Computed values

1. the second transition state in the aqueous cleavage of the Ge-Si bond of GeH2-Si on an edge of a ten-atom cage cut from silicon and capped with H, as on a (100) face, with Si elsewhere (a cluster model of SiGe) by F⁻, 3 further explicit waters, etchant at 1 mol/L, direct path with no adduct; at this point: Ge-F breaks and H transfer: ωB97M-V/SMD//B3LYP-D4 IAO charge on the central Ge atom 0.68 e, IAO charge on the leaving Si -0.18 e
2. gallium phosphide, As replacing Ga (As_Ga), q = -1, S = 1/2, approximately C_3v symmetry: r2SCAN on HSE06 geometries net unpaired spin on all arsenic atoms combined 0.30 electrons, net unpaired spin on all gallium atoms combined 0.13 electrons, net unpaired spin on all phosphorus atoms combined 0.57 electrons
3. 2H-tungsten diselenide, missing Se atom (v_Se), overall spin moment 0 μB when the defect charge is 0, 1 μB when it is -1: r2SCAN meta-GGA (remark: this method missed its lab check) charge-state transition level (0/-1) referenced to the VBM 0.97 eV, charge-state transition level (0/-1) under the CBM 0.11 eV
4. bare Ir(111) surface, C atom (bonded to 3 H and C; one of 3 alike) of intact adsorbed tBuNH2, surface coverage 0.98 nm⁻²: PBEsol ΔSCF on r2SCAN+rVV10 geometries (remark: its lab check passed, but had no case like this) C 1s binding energy (referenced to the Fermi level, calibrated to one measured line) 284.28 eV
5. amorphous multicomponent oxide with In, Ga and Zn cations in a mole ratio of 2:1:3, O atom (bonded to 3 In and 1 Zn; 1.77 Å from the defect) at interstitial H (charge +1; as a hydroxyl; nearest metals Zn at 2.5 Å, Zn at 2.5 Å, Zn at 2.6 Å, In at 2.7 Å and In at 3.2 Å): LAK on r2SCAN geometries (remark: such values missed their lab check; a learned potential made the glass; includes a lasting rearrangement of the glass) oxygen-17 quadrupolar coupling C_Q -1.68 MHz
6. gaseous PClBr2, name: dibromochlorophosphine: G0W0@ωB97X-D3(BJ)//ωB97X-D3(BJ) binding energy of occupied level 7, counted from the highest, with levels of like energy grouped 13.8 eV, binding energy of occupied level 8, counted from the highest, with levels of like energy grouped 14.5 eV, binding energy of occupied level 9, counted from the highest, with levels of like energy grouped 14.9 eV, binding energy of occupied level 10, counted from the highest, with levels of like energy grouped 19.4 eV
7. Zn4SeS3 in P-43m, Cr on Zn's site, an ordered alloy: r2SCAN with HSE06 band edges (remark: this method missed its lab check on levels) E_ZPL (electron capture, initial charge +1) 1.99 eV, relaxation energy for electron capture in charge state +1 0.34 eV, avg. phonon energy (e⁻ capture at q = +1) 34 meV, lower bound on the Huang–Rhys factor S for electron capture in charge state +1 9.8, classical electron capture barrier for charge state +1 2.03 eV, 300 K emission peak width (FWHM) for capture of a CBM electron by the +1 charge state 0.33 eV
8. gallium vacancy near the interface of Al₂O₃ with the As-terminated (001) surface of In₀.₅Ga₀.₅As, interface 1, upper (001) surface of In₀.₅Ga₀.₅As, As-terminated, adjoining Al₂O₃: site 8.3 Å within In₀.₅Ga₀.₅As, bonded to 4 As: HISS (remark: one site in one model; a metastable level in HSE06; the defect moves or rebonds away from this site; not converged with the cell's size; a broken-symmetry spin state; the same calculation in HSE06 missed its lab check) thermodynamic charge transition level ε(0/-1) referenced to the In₀.₅Ga₀.₅As valence band maximum 0.78 eV
9. interstitial Re in amorphous Cu₅₀Ta₅₀, starting positions at the largest voids, after relaxation, mean over sites: r2SCAN meta-GGA (remark: a learned potential made the glass) electrons lost by Re at its resting site (Bader analysis) -0.90 e, Bader atomic volume of Re in the relaxed resting position 19.3 Å³, magnetic moment of Re at rest 0 Bohr magnetons, shortest Re–X distance (X = any atom), relaxed geometry 2.51 Å
10. luzonite AlGa₃As₄ in P4̄3m, interstitial P atom (Pᵢ), ordered phase of the alloy, optimal growth conditions for incorporation, P chemical potential -0.24 eV relative to its elemental reference: r2SCAN with HSE06 band edges (remark: a lower state may be missing; not checked against measurements) defect formation energy at the valence band maximum (q = +2) 3.41 eV, defect formation energy at the valence band maximum (q = +1) 2.78 eV, defect formation energy at the valence band maximum (q = -1) 4.49 eV
11. amorphous Al2O3 with 7.2 OH per nm², C atom (bonded to H, 2 C and Zr; one of 5 alike) of intact adsorbed ZrCp(NMe2)3, coverage 0.45 per nm²: r2SCAN on r2SCAN+rVV10 geometries (remark: one small patch, and a learned potential made the glass; the surface is metastable, as it has a lower form; at best metastable, as a reacted form is lower; a bond of the surface opens) net Bader charge of the carbon atom in the ground state -0.14 e, Bader charge of C with the core hole (hole charge included) -1.28 e, Bader electrons gained by the adsorbate upon core-hole creation (overestimates the charge transfer) 0.08, range of initial-state C 1s core-level shifts among like atoms (max − min) 0.20 eV
12. amorphous multicomponent oxide with In, Ga and Zn cations in a mole ratio of 2:1:1, O atom (bonded to 2 In and 1 Ga; 3.99 Å from the defect) at an O vacancy holding one H (charge -1; as H on metal; the missing O was bonded to 1 In, 1 Ga and 1 Zn; nearest metals Ga at 1.5 Å, In at 1.8 Å, Zn at 2.1 Å, In at 3.6 Å and In at 3.6 Å): LAK on r2SCAN geometries (remark: such values missed their lab check; a learned potential made the glass; it may ionize in a larger cell; metals trap two of the electrons, and in HSE06 such forms are almost never as stable as charge +1) oxygen-17 quadrupolar coupling C_Q 4.84 MHz
13. the aqueous cleavage of the Cd-Se bond of Cd(OH)(H2O)2-SeH (a cluster model of CdSe) by HCl, 3 further explicit waters, etchant at 1 mol/L, its parts already together, a path on which the metal first binds the new group: PBE0-D3(BJ)/SMD//B3LYP-D4 (remark: this method missed its lab check; the metal has fewer neighbors than in many solids, so may react far more easily than its film; the metal may hold too few waters; ωB97M-V's barriers on metals are below measured ones) ΔG‡(25 °C, largest rise from reactants or any earlier minimum) 58.9 kJ/mol, log10 k (Eyring, per bond, k in s⁻¹, 25 °C, 1 M preassociated etchant) 2.5
14. Pt2Si in I4/mmm, free-standing 0.4 nm thick (001) film, 3 atomic layers, both faces Si-terminated, 300 K, current along [110]: PBEsol on rescaled r2SCAN geometries (remark: not checked against measurements) ballistic conductance normalised to width 1.55 G₀/nm, ballistic conductance per unit area 0.303 ×10¹⁵ S/m², Sharvin conductance per unit area relative to the bulk value 0.560, conductivity relative to bulk at the same constant relaxation time 0.489
15. amorphous Ga-Zn mixed oxide with a molar Ga-to-Zn ratio of 2:1, O atom (bonded to 2 Ga and 1 Zn; 3.75 Å from the defect) at an O vacancy holding one H (charge +1; as H on metal; the missing O was bonded to 3 Ga; nearest metals Ga at 1.6 Å, Ga at 2.7 Å, Ga at 3.2 Å, Ga at 3.4 Å and Zn at 3.4 Å): LAK on r2SCAN geometries (remark: such values missed their lab check; a learned potential made the glass) oxygen-17 quadrupolar coupling C_Q 4.81 MHz
16. rutile (titanium dioxide), Mg replacing Ti (Mg_Ti), total spin moment of 0 μB in the 0 charge state and 1 μB in the -1 charge state, with a metastable structure in the -1 charge state: HSE06 hybrid DFT (remark: the same atoms are lower as another defect; one charge is never the lowest (negative U); depends on the cell's size; from an extrapolated curve; such values missed their lab check) E(q = -1, R_eq of q = 0) − E(q = -1, R_eq of q = -1) 0.90 eV, S (q = -1, from the q = 0 geometry) 18